DFT results

crystal & symmetry & system & functional & result \\
\hline
ordered LaIn$_{0.5}$Al$_{0.5}$O$_{3}$ & P2$_{1}$/c & - & r²SCAN & highest polar longitudinal frequency 671 cm-1 \\
Lu$_{3}$TaO$_{7}$ & C222$_{1}$ & - & r²SCAN & elastic constant (C11) 208 GPa; elastic constant (C12) 84.2 GPa; elastic constant (C13) 118 GPa; elastic constant (C22) 319 GPa; elastic constant (C23) 114 GPa; elastic constant (C33) 330 GPa \\
RbPSeS$_{2}$ & Immm & - & r2SCAN+rVV10 & vibrational free energy (50 K) 37 meV/atom; vibrational free energy (100 K) 31 meV/atom; vibrational free energy (200 K) 8 meV/atom; vibrational free energy (298 K) -25 meV/atom; vibrational free energy (600 K) -166 meV/atom; vibrational free energy (1000 K) -412 meV/atom \\
LaY2In3Te6 & C2/m & - & HSE06 + spin-orbit coupling & undoped carriers of each sign (300 K) 4.3e+16 per cm³; undoped carriers of each sign (600 K) 1.8e+18 per cm³; undoped carriers of each sign (900 K) 8.2e+18 per cm³ \\
ordered Mg$_{0.5}$Zn$_{0.5}$Te & Cm & - & r2SCAN+rVV10 and r2SCAN & largest longitudinal e 0.09 C/m²; largest longitudinal d 2.5 pC/N; largest shear d 5.4 pC/N; size of hydrostatic d 0.5 pC/N; largest longitudinal g 32.6 mV m/N; largest thickness coupling k2 0.1 % \\
CuTaO3F & P-1 & - & r2SCAN and HSE06 & strongest infrared line 571 cm-1; strongest infrared line's intensity 1293 km/mol; total infrared intensity 5115 km/mol; highest polar longitudinal frequency 1029 cm-1 \\
N2TeSe2 & C2/m & - & r2SCAN+rVV10 and r2SCAN & electron Frohlich coupling 1.31; electron polaron binding 25 meV; electron polaron mass 0.28 m_e; mean longitudinal polar phonon 20 meV \\
PtGeSeS$_{2}$ & C2/m & evaluated at temperature T = 600 K & r2SCAN+rVV10 & frequency below which heat is carried in 100 nm grains (50%) 64 cm-1; frequency below which heat is carried in 100 nm grains (90%) 132 cm-1 \\